Simulation summary

crystal & system & method & remark & shortest Au-Au distance within the cluster [Å] & shortest distance to a surface H atom [Å] & net Bader charge on the cluster [e] & net Hirshfeld spin moment on the cluster [μB] & adhesion energy against the free cluster frozen in this shape (positive if bound) [eV] \\
\hline
Au_n cluster (n = 5) on silylated α-cristobalite SiO2(101) (OSiMe3 coverage 2.4 nm⁻², OH coverage 2.4 nm⁻²) & most stable flat-lying geometry & r²SCAN+rVV10 & may include a change of the surface itself; an atom lies within the surface; the flat form isn't level & 2.59 & 2.35 & -0.04 & 0.8 & 1.70 \\